vdW-DF-cx run on (100) monoclinic In3Ti4Hf2 surface (space group C2/m, no. 12), 20.7 Å film finished: work function = 3.42 eV
GGA-PBEsol run on MoWCo4Ni2 (space group Cmmm) finished: density of states within about 0.4 eV of the Fermi level = 1.182 states/eV per atom, shear modulus (Hill average) = 132.6 GPa, Young's modulus (Hill average) = 344.8 GPa, highest zone-centre vibration of the computed cell = 273.5 cm⁻¹, energy of mixing from WCo2Ni and MoCo2Ni in the I4/mmm structure = -0.022 meV/atom, Poisson's ratio (Hill average) = 0.301